CsLi₂Sb (Pmmn) / HSE06 hybrid DFT (remark: doubtful) / hole effective mass (harmonic mean over directions) 0.371 m0
MoTe₂ (P6̄m2), atomically thin sheet, layer number N = 1 / DFT-LDA / hole effective mass (harmonic mean over directions) 0.700 m0
BaZrO₃ (R3̄) / TM / hole effective mass (harmonic mean over directions) 2.962 m0
LaBiO₃ (Pnma) / DFT-LDA / hole effective mass (harmonic mean over directions) 1.268 m0
Al4Se5S (Cm) / HLE16 / hole effective mass (harmonic mean over directions) 1.577 m0
AuRhO₂ (P6₃/mmc) / r2SCAN+D3(BJ) / hole effective mass (harmonic mean over directions) 4.076 m0
SrBeSbH (P3m1) / r2SCAN meta-GGA / hole effective mass (harmonic mean over directions) 0.417 m0
Cs₂PbCl₆ (P3̄m1) / OFR2 (remark: doubtful) / hole effective mass (harmonic mean over directions) 3.188 m0
WMo₂S₅Te (Cm) / DFT (PBEsol) / hole effective mass (harmonic mean over directions) 0.883 m0
Mg2MnCl6 (C2/m) / HSE06 hybrid DFT (remark: doubtful) / hole effective mass (harmonic mean over directions) 1.306 m0
Tl₂CdGeSe₄ (I4̄2m) / DFT (PBEsol) / hole effective mass (harmonic mean over directions) 0.477 m0 / arithmetic mean of the Voigt and Reuss shear moduli 12.24 GPa / polycrystalline Young's modulus (Hill) 32.36 GPa / elastic constant C11 44.52 GPa / elastic constant C12 20.24 GPa / elastic constant C13 18.59 GPa
BaPbAl₄O₈ (Pm) / DFT (PBEsol) / hole effective mass (harmonic mean over directions) 1.626 m0 / arithmetic mean of the Voigt and Reuss shear moduli 38.87 GPa / polycrystalline Young's modulus (Hill) 99.78 GPa / maximum zone-centre vibrational frequency of the computational cell 874.0 cm⁻¹ / formation energy referenced to the Ama2 phases of BaAl₂O₄ and PbAl₂O₄ 1.692 meV atom⁻¹ / Poisson's ratio νH in the Hill approximation 0.284
Cs₃Ag₂Cl₃I₂ (I4/mmm) / DFT (PBEsol) / hole effective mass (harmonic mean over directions) 0.531 m0
Ba₂Sr₃Au₂O₈ (Fmm2) / r2SCAN meta-GGA / hole effective mass (harmonic mean over directions) 1.522 m0 / formation energy referenced to the I4/mmm phases of Ba₅Au₂O₈ and Sr₅Au₂O₈ -0.745 meV atom⁻¹
Cs₆BiSbTe₆ (R3m) / WC / hole effective mass (harmonic mean over directions) 1.323 m0
BaSrHf₂O₆ (Pm) / r2SCAN meta-GGA (remark: doubtful) / hole effective mass (harmonic mean over directions) 2.477 m0
La₂SeF₂Cl₂ (R3̄m), atomically thin sheet, layer number N = 1 / r2SCAN+rVV10 / hole effective mass (harmonic mean over directions) 0.634 m0
KInSbH (R3m) / DFT (PBEsol) (remark: doubtful) / hole effective mass (harmonic mean over directions) 0.197 m0
CaZnO₂ (Pmmn) / optB88-vdW+U (remark: doubtful) / hole effective mass (harmonic mean over directions) 1.136 m0
LiScI₄ (C2/m), atomically thin sheet, layer number N = 1 / rVV10 (remark: doubtful) / hole effective mass (harmonic mean over directions) 0.701 m0
Pb₄MgSe₃S₂ (P1) / r2SCAN meta-GGA / hole effective mass (harmonic mean over directions) 0.287 m0 / formation energy referenced to the I4 phases of Pb₄MgS₅ and Pb₄MgSe₅ 1.494 meV atom⁻¹
AlGeP (P3m1) / PBEsol+SOC / hole effective mass (harmonic mean over directions) 0.149 m0
Tl₂ZrSe₃ (P2₁/m) / r2SCAN+rVV10 / hole effective mass (harmonic mean over directions) 0.335 m0
Br2ICl (C2/m) / vdW-DF / hole effective mass (harmonic mean over directions) 1.702 m0 / arithmetic mean of the Voigt and Reuss shear moduli 3.48 GPa / polycrystalline Young's modulus (Hill) 9.10 GPa / maximum zone-centre vibrational frequency of the computational cell 225.8 cm⁻¹ / formation energy referenced to the Cmcm phases of BrCl and BrI -13.54 meV atom⁻¹ / Poisson's ratio νH in the Hill approximation 0.308